Within MACE-MPA-0 (machine-learned potential), Al3Ti3CN5 (No. 156) is found to have a bulk modulus of 230 GPa. Within DFT-PBEsol, AuRu4Ta (No. 216) is found to have a bulk modulus of 274 GPa. Ga2HgSSe3 (No. 1) was studied in PET-OMat-S+D3(BJ) (machine-learned potential), where its bulk modulus equals 38 GPa. Within DFT (r2SCAN), Pd8InSn2 (C2/m) is found to have a bulk modulus of 143 GPa. Sc4SbS3 (No. 25) was studied in DFT (r2SCAN), where its bulk modulus equals 89 GPa. Within PET-OMat-S (machine-learned potential), Al2PdRhFe2Hf2 (No. 115) is found to have a bulk modulus of 175 GPa. Co3Ni (Pmmn) was studied in EAM (force field), where its bulk modulus equals 182 GPa. Within DFT-PBEsol, Cs2Rb2HgSb2 (R-3m) is found to have a bulk modulus of 12 GPa. Na2CsOCl (No. 127) was studied in MACE-MPA-0 (machine-learned potential), where its bulk modulus equals 29 GPa. Within MACE-MPA-0 (machine-learned potential), ordered SnS0.25Te0.75 (No. 160) is found to have a bulk modulus of 28 GPa. Within DFT-PBEsol, GaBi2Zr3 (No. 63) is found to have a bulk modulus of 96 GPa. Within AM05, cuprous aluminum tetrabromide (CuAlBr4) (No. 82) (same cell size and shape as CuGaBr4) is found to have a bulk modulus of 7 GPa. Ir6CrTi (No. 123) was studied in SevenNet-l3i5 (machine-learned potential), where its bulk modulus equals 321 GPa. Within DFT (r2SCAN), In3Ga3Sb2As4 (P3m1) is found to have a bulk modulus of 55 GPa. Within MACE-MPA-0 (machine-learned potential), Ga4Al3N4As3 (No. 44) (remark: doubtful: it relaxed to a cell whose proportions differ from the given one's by over 8%) is found to have a bulk modulus of 95 GPa. Within rigid-ion Morse (force field), BaZrO3 (R-3) is found to have a bulk modulus of 105 GPa. ZrRuIr2 (P4/mmm) was studied in optB88-vdW, where its bulk modulus equals 264 GPa. TiHf2GeO8 (No. 65) was studied in MACE-MPA-0 (machine-learned potential), where its bulk modulus equals 199 GPa. Within DFT-PBEsol, GaAu5P (No. 123) is found to have a bulk modulus of 135 GPa. PuS (Pm-3m) was studied in SevenNet-0 (machine-learned potential), where its bulk modulus equals 94 GPa. Experiment gives PuS (Fm-3m) a bulk modulus of 119 GPa. Within PET-MAD-S 1.6 (machine-learned potential), ordered Hf1.5Zr0.5C (No. 166) is found to have a bulk modulus of 106 GPa. Within DFT (r2SCAN), AmAs (No. 166) (remark: not the ground state; doubtful) is found to have a bulk modulus of 61 GPa. Within EAM (force field), Au3Ag (I4/mmm) is found to have a bulk modulus of 156 GPa. Within PET-MAD-S 1.6 (machine-learned potential), Ag3Na2FrSb2 (No. 166) is found to have a bulk modulus of 19 GPa.